compound & method & remark & 0 K thermochemical threshold energy [eV] \\
\hline
electron-impact fragmentation of SiCl(OH)$_2$ gas into the cation Si(OH)$_2$⁺ and the atomic anion Cl⁻ & r2SCAN-D4//ωB97X-D3(BJ) & not checked against measurements & 8.27 \\
gas-phase dissociative electron attachment e⁻ + Y(tBu)Cl2 → YCl2⁻ + tBu & B2GP-PLYP-D3(BJ)//ωB97X-D3(BJ) & not checked against measurements & 0.96 \\
the gas-phase dissociative electron attachment e⁻ + WOF4(OMe2) → WOF4⁻ + Me2O & ωB97M-V//ωB97X-D3(BJ) & not checked against measurements & -1.56 \\
gas-phase ion-pair formation e⁻ + InMe3(OMe2) → InMe3⁻ + Me2O⁺ + e⁻ & r2SCAN-D4//ωB97X-D3(BJ) & not checked against measurements & 9.65 \\
gas-phase dissociative ionization e⁻ + RuCpH → RuH + Cp⁺ + 2 e⁻ & ωB97M-V//ωB97X-D3(BJ) & not checked against measurements; unsure, as CCSD(T) disagrees & 12.07 \\
the gas-phase dissociative electron attachment e⁻ + LaH → La + H⁻ & CCSD(T)//ωB97X-D3(BJ) & not checked against measurements; includes a large, rough spin-orbit shift; spin-contaminated; an atom's spin-orbit lowering may be too small & 1.89 \\
gas-phase ion-pair formation e⁻ + SiMe(NCO) → Si(NCO)⁺ + CH3⁻ + e⁻ & ωB97M-V//ωB97X-D3(BJ) & not checked against measurements & 9.85 \\
the gas-phase dissociative ionization e⁻ + SnFCl2 → SnCl2 + F⁺ + 2 e⁻ & ωB97M-V//ωB97X-D3(BJ) & not checked against measurements & 20.31 \\